DFT results

We ran GGA-PBEsol on Sb incorporated on the P sublattice in Ti4CP2N in P-3m1 (1 in every 8 substituted) and found that its D(E) averaged from about 0.4 eV below to about 0.4 eV above EF is 0.443 states/eV per atom. We ran MVS on Ge incorporated on the Sb sublattice in a sheet of Bi4Sb2SeTe8 (1 in every 4 substituted) and found that its theoretical largest energy gap near the Fermi level is 1.332 eV and its theoretical HOMO-LUMO energy gap ΔEHL is 0.000 eV.